Simulation summary

Crystal & Symmetry & Case & Functional & Remark & Result \\
\hline
MgAl$_{2}$O$_{4}$ spinel & - & point defect Pd$_\text{Al}$ & r²SCAN with HSE06 band edges & such peaks were too low in GaN & vertical emission energy for radiative hole capture by the -1 state 2.72 eV \\
alpha-phase Al$_{2}$O$_{3}$ with a clean exposed (1$\bar{1}$02) plane & - & ordered monolayer of the carboxylic acid C13H26O2 (R-COOH → RCOO* + H*, R = dodecyl, H* on a surface anion), 2-molecule cell, 2.74 molecules/nm² & rev-vdW-DF2 & - & number of gauche torsions along the tails, N$_{g}$ 0 per cell; average number of bonds formed with the substrate 2 per molecule; average O–Al bond length (molecule–surface) 1.90 Å \\
monoclinic HfO2 & P21/c & Nb on Hf's site next to Si on Hf's site, net spin 1 μB at charge 0 and 2 μB at charge -1, in a metastable form at charge 0 & r2SCAN meta-GGA & such values missed their lab check & lattice relaxation energy in charge state 0, starting from the relaxed structure of charge state -1 0.82 eV; dimensionless Huang–Rhys coupling constant S for the defect relaxing in charge state 0 from its charge -1 geometry 15; ħω_eff, charge state q = 0, along the 0/-1 configuration coordinate 47 meV; lattice relaxation energy in charge state -1, starting from the relaxed structure of charge state 0 0.78 eV; dimensionless Huang–Rhys coupling constant S for the defect relaxing in charge state -1 from its charge 0 geometry 15; ħω_eff, charge state q = -1, along the 0/-1 configuration coordinate 45 meV \\
amorphous In-Ga-Zn oxide (In:Ga:Zn = 1:2:1) & - & In atom (with a share of the trapped electrons; neighbours O at 2.17, 2.26, 2.27 and 2.43 Å; nearest metal Zn at 2.80 Å; 1.64 Å from the defect) at an O vacancy (charge 0; the missing O was bonded to 1 In and 2 Zn; nearest metals Zn at 1.6 Å, In at 1.6 Å, Zn at 1.9 Å, Ga at 3.4 Å and Ga at 3.6 Å) & r2SCAN meta-GGA & not checked against measurements; a learned potential made the glass; with the core hole its sign may differ & initial-state chemical shift of the In 1s binding energy from its mean in the defect-free film 0.41 eV; In 1s binding energy shift in the initial-state approximation, relative to the same atom without the defect 0.10 eV \\
In-Ga-Zn oxide (amorphous, 4:1:1 metal atomic ratio) & - & O atom (bonded to 4 In; 3.30 Å from the defect) at an O vacancy holding one H (charge -1; as H on metal; the missing O was bonded to 4 In; nearest metals In at 1.9 Å, In at 1.9 Å, In at 2.2 Å, In at 2.7 Å and In at 3.9 Å) & r2SCAN meta-GGA & not checked against measurements; a learned potential made the glass; it may ionize in a larger cell; metals trap two of the electrons, and in HSE06 such forms are almost never as stable as charge +1; without the cell's charged background, about 0.2 eV higher per unit of positive charge; with the core hole its sign may differ & initial-state chemical shift of the O 1s binding energy from its mean in the defect-free film -0.17 eV; O 1s binding energy shift in the initial-state approximation, relative to the same atom without the defect -0.16 eV \\
N/Cu(110) at a coverage of 2.8 atoms/nm² & - & recoil ejection of N from the surface, 5.247 eV N recoil perpendicular to and away from the surface, site 0.02 Å below the outermost atom, 4 N–Cu surface bonds, cell area 0.72 nm², 0 K, one run & r²SCAN molecular dynamics & - & local moment μ_N (within atomic spheres, t = 110.26 fs) 1.90 μ_B \\
rhombohedral LaAlO$_{3}$ & - & point defect Ta$_\text{Al}$, atoms exchanged with reservoirs of the pure elements & HSE06 hybrid DFT & a hybrid suits this metal reservoir poorly; not checked against measurements & defect formation energy at mid-gap 0.25 eV; q minimizing the formation energy E$_{f}$(q) at E$_{F}$ = E$_{g}$/2 above the VBM 2 e; ΔE$_{f}$(q = +2) with the Fermi energy at the VBM -5.23 eV; ΔE$_{f}$(q = +1) with the Fermi energy at the VBM -0.57 eV; ΔE$_{f}$(q = 0) with the Fermi energy at the VBM 4.54 eV \\
amorphous In-Ga-Zn oxide (In:Ga:Zn = 3:2:1) & - & O atom (bonded to 2 In and 2 Ga; 3.51 Å from the defect) at an O vacancy with two H 2.1 and 4.1 Å away (charge +2; as one H on metal and a hydroxyl; the missing O was bonded to 1 In and 2 Ga; the metals nearest to the vacant site are Ga at 2.4 Å, In at 2.5 Å, Ga at 2.6 Å, In at 3.2 Å and In at 3.3 Å) & r2SCAN meta-GGA & such values missed their lab check; a learned potential made the glass & electric quadrupole coupling constant C_Q of the O-17 nucleus -2.91 MHz; η$_{Q}$ 0.15 \\
an In vacancy near the interface of pseudomorphic In0.5Ga0.5As on InP(001) & - & 3.7 Å into the InP from interface 1, at a site bonded to 4 P & HSE06 hybrid DFT & one site in one model; one charge is only metastable; the defect moves or rebonds away from this site; this method missed its lab check; includes rebonding & vertical trap level above E$_{V}$ of In$_{0.5}$Ga$_{0.5}$As, charge state +1 → 0 1.22 eV; energy gained by relaxing the defect in charge state 0 from the geometry of charge state +1 0.51 eV; vertical trap level above E$_{V}$ of In$_{0.5}$Ga$_{0.5}$As, charge state 0 → +1 0.33 eV; energy gained by relaxing the defect in charge state +1 from the geometry of charge state 0 0.37 eV; configuration-coordinate difference ΔQ between the +1 and 0 charge states 25.6 amu^½ Å \\
NH2NH adsorbed on Ru(10-15) precovered with 1.2 chd per nm² & - & 1.69 nm² cell, chd: 1,3-cyclohexadiene & rev-vdW-DF2 & - & d$_{min}$(N–Ru), adsorbate N to surface Ru 2.12 Å; intra-adsorbate N–H bond length 1.03 Å; length of the N–N bond in the adsorbed state 1.46 Å \\
interstitial H in amorphous In-Ga-Sn oxide (In:Ga:Sn = 4:1:1) & - & 155-atom sample no. 6 & r2SCAN meta-GGA & a learned potential made the glass; the activation energy is too high, to judge by measurements on In-Ga-Zn oxides & effective long-range hopping barrier with the deepest site as energy zero, charge +1 1.44 eV \\
H-capped Ge(100)-(2×1) dimer surface, one H per dimer atom, after Cl substitution of 1.6 H per square nanometre & - & reaction H(surface) + 1/2 Cl2(g) → Cl(surface) + 1/2 H2(g), periodic surface cell, 1.28 nm² in area & HSE06//r²SCAN+rVV10 & r2SCAN+rVV10 missed its lab check on metals & mean reaction energy between zero coverage and this coverage -1.50 eV \\